Compound	Space group	Theory	Bulk modulus B [GPa]
MgRu5Ga6	Immm	r2SCAN	189
monoclinic MnSnI4	P2/c, No. 13	r2SCAN+U+rVV10	16